We ran r2SCAN+rVV10 on a gain peak (mostly the O-H stretch of weakly hydrogen-bonded OH bonded to Si; the lower in wavenumber of 2 such) in the infrared difference spectrum (after less before, reacting groups only, field normal to the surface, 20 cm-1 line width) of the step O-H* + MoCl5 → O-MoCl4* + HCl on α-cristobalite SiO2(101) with 4.9 single silanols per nm² (1.6 nm² cell) (remark: such values missed their lab check in r2SCAN+rVV10; the product may have lower forms) and found that its harmonic vibrational wavenumber ν̃ is 3672 cm⁻¹.